Calculated properties

crystal & system & method & result \\
\hline
Rh(100) surface reaction Rh(cod)* + O* → Rh(cyclo[CCH$_2$CH$_2$CHCHCH$_2$CH$_2$CH])* + OH* & cod: 1,5-cyclooctadiene & rev-vdW-DF2 & C-H distance in the transition state (breaking bond) 1.34 Å; H-O distance in the transition state (forming bond) 1.36 Å; magnitude of the transition state's imaginary frequency (rigid slab) 1341 cm-1; net Bader charge on the adsorbate in the transition state -0.45 e; zero-point correction to the forward barrier -0.18 eV \\
reaction Ir(MeCp)(chd)* → Ir(cyclo[C(CH2)CHCHCHCH])(chd)* + H* on Ir(211) precovered with 7.7 O per nm² & 1.82 nm² cell, chd: 1,3-cyclohexadiene & rev-vdW-DF2 & C-H distance in the transition state (breaking bond) 1.47 Å; magnitude of the transition state's imaginary frequency (rigid slab) 679 cm-1; net Bader charge on the adsorbate in the transition state 0.52 e; zero-point correction to the forward barrier -0.14 eV \\
reaction RuCp2* → Ru(cyclo[CCHCHCHCH])(Cp)* + H* on Ru(10-15) precovered with 11.8 H per nm² & cell cross-section 1.69 nm^2 & rev-vdW-DF2 & C-H distance in the transition state (breaking bond) 1.64 Å; magnitude of the transition state's imaginary frequency (rigid slab) 664 cm-1; net Bader charge on the adsorbate in the transition state -0.46 e; zero-point correction to the forward barrier -0.12 eV \\
H atom transfer from adsorbed CH$_3$CHC to the Al-terminated Ni$_2$Al$_3$(10$\bar{1}$1) surface, leaving CH$_2$CHC* & - & rev-vdW-DF2 & C-H distance in the transition state (breaking bond) 1.55 Å; magnitude of the transition state's imaginary frequency (rigid slab) 1086 cm-1; net Bader charge on the adsorbate in the transition state -2.78 e; zero-point correction to the forward barrier -0.17 eV \\
CH$_3$C(CH$_2$)CH$_3$* → CH$_3$C(CH$_2$)CH$_2$* + H* on Al/Cu-terminated η2-CuAl(001) (axes b < c < a) & - & rev-vdW-DF2 & C-H distance in the transition state (breaking bond) 1.64 Å; magnitude of the transition state's imaginary frequency (rigid slab) 753 cm-1; net Bader charge on the adsorbate in the transition state -0.95 e; zero-point correction to the forward barrier -0.17 eV \\
bond-breaking step that turns adsorbed CH$_2$OH into adsorbed CHOH plus hydrogen adatom on Al/Ru-terminated RuAl(110) & - & rev-vdW-DF2 & C-H distance in the transition state (breaking bond) 1.47 Å; magnitude of the transition state's imaginary frequency (rigid slab) 745 cm-1; net Bader charge on the adsorbate in the transition state -0.59 e; zero-point correction to the forward barrier -0.09 eV \\
conversion of Mo(acac)3* to co-adsorbed Mo(CH$_3$C(O)CC(CH$_3$)O)(acac)2* and H* on Mo(110) covered beforehand with 9.1 H per nm² & 1.75 nm² cell, acac: acetylacetonate & rev-vdW-DF2 & C-H distance in the transition state (breaking bond) 1.53 Å; magnitude of the transition state's imaginary frequency (rigid slab) 1046 cm-1; net Bader charge on the adsorbate in the transition state -2.41 e; zero-point correction to the forward barrier -0.19 eV \\
bond scission of adsorbed CH$_3$C(CH)(CH$_3$)NH$_2$ that gives CH$_3$C(C)(CH$_3$)NH$_2$* and H* on tungsten (110) & - & rev-vdW-DF2 & C-H distance in the transition state (breaking bond) 1.63 Å; magnitude of the transition state's imaginary frequency (rigid slab) 822 cm-1; net Bader charge on the adsorbate in the transition state -0.97 e; zero-point correction to the forward barrier -0.11 eV \\
the reaction Ni(Cp)* → Ni(cyclo[CCHCHCHCH])* + H* on Al-terminated NiAl(100) & - & rev-vdW-DF2 & C-H distance in the transition state (breaking bond) 1.56 Å; magnitude of the transition state's imaginary frequency (rigid slab) 1402 cm-1; net Bader charge on the adsorbate in the transition state -2.18 e; zero-point correction to the forward barrier -0.22 eV \\